First-principles data

Compound	Symmetry	Method	Remark	Thermal expansion coefficient across the c axis at 300 K [10⁻⁶/K]
SrBe2N2	I4/mcm	DFT (PBEsol)	doubtful: two programs disagree under PBEsol	1.411